We ran DFT (PBE) on Mg2O3Zn [Immm] and found that its lattice parameter along the a axis is 3.029 Å, its b is 4.274 Å, its lattice constant c is 9.073 Å, its crystal density is 4.580 g cm⁻³ and its nearest-neighbor distance averaged over all atoms is 2.122 Å. We ran PET-OMat-S (machine-learned potential) on Rh2CoNiAl4 [P4/mmm] and found that its compression modulus is 175 GPa. When PdPt3Si4 [Pm] is calculated with PET-OMat-S (machine-learned potential) (remark: without LO-TO splitting), the ω_max(Γ) is 401 1/cm. We ran DFT (PBEsol) on HfN8Si5 [I-4] and found that its lattice parameter along the a axis is 6.679 Å, its lattice constant c is 6.586 Å, its crystal density is 4.871 g cm⁻³ and its nearest-neighbor distance averaged over all atoms is 1.758 Å. Measurements on Pd (fcc, Fm-3m) find a shear modulus of 44 GPa and a Young's modulus of 115 GPa (293 K, static). We ran GFN1-xTB (tight binding) on hcp palladium [P6_3/mmc] (relaxed from hcp) and found that its isotropic shear modulus μ (Hill approximation) is 13.89 GPa, its E_Hill is 40.43 GPa and its energy relative to the face-centred cubic (fcc) structure is 19.72 meV per atom. When C2N3Ti3V2 [R3m] is calculated with DFT (r2SCAN), the density of states N(E) averaged over approximately EF ± 0.2 eV is 0.440 states/eV per atom. When ScAlO3 [R-3c] is calculated with DFT (r2SCAN), the me* is 2.24 m_0. We ran DFT (PBE) on Br8FNTl12 [P4/m] (shear strain of +3% between the [001] and [100] directions) and found that its hole effective mass (harmonic mean over directions) is 0.454 m_0, its E_strain is 0.601 meV per atom and its shear component of the stress tensor is 0.172 GPa. When HfO10Zr4 [I4/m] (ε_biax = +1.5% in the (100) plane, all other strains zero) is calculated with SevenNet-l3i5 (machine-learned potential), the E_strain is 9.037 meV per atom and the average in-plane normal stress (+ tensile, − compressive) is 8.399 GPa. When Al2AsGa2N3 [P3m1] is calculated with PET-OMat-S (machine-learned potential), the mean atomic volume is 13.5 Å³ per atom. When Mg2Se3Te3Zn4 [P3m1] is calculated with DFT (PBE), the me* is 0.12 m_0. When Ge2S3Sn [I4/mmm] is calculated with DFT (PBEsol), the crystal density is 4.808 g cm⁻³, the nearest-neighbor distance averaged over all atoms is 2.616 Å, the lattice parameter along the a axis is 3.884 Å, the lattice constant c is 16.49 Å and the average of the 6 shortest interatomic distances from the S site is 2.747 Å. When Ba2O6TiZr [Fm-3m] (-1.5% strain applied along the [111] axis) is calculated with DFT (r2SCAN), the lattice parameter along the a axis is 8.175 Å, the crystal density is 6.199 g cm⁻³, the nearest-neighbor distance averaged over all atoms is 2.172 Å, the minimum distance from Zr to its nearest neighbors is 2.103 Å, the maximum first-shell Zr–neighbour separation r_max is 2.103 Å and the avg. transverse strain εT is 0.367 %. When Pd3PtGe2V2 [Pm] is calculated with SevenNet-l3i5 (machine-learned potential), the ΔHf is -0.34 eV atom⁻¹. When In5PAs4 [Cm] is calculated with LAK, the calculated band gap is 0.72 eV. When ScBa2TaO6 [Amm2] is calculated with DFT (PBE), the me* is 0.63 m_0.